{"formula": "AlGa2InSb4", "sg": "P-4m2, tetragonal", "case": "neutral Al_Sb defect (next to 2 Ga and 2 In), calculated in a cell of 32 atoms", "xc": "r²SCAN", "mean outward relaxation of the nearest neighbours around the defect [Å]": -0.122, "maximum host-atom displacement Δr_max [Å]": 0.163}